Q: What does r2SCAN give for Zr6CN in #163?
A: The shear modulus of elasticity is 58 GPa and the Young's modulus (Y) is 152 GPa.

Task: estimate the r2SCAN result for Cu3Se2S in Cmcm.
Answer: shear modulus of elasticity 23 GPa and Young's modulus (Y) 64 GPa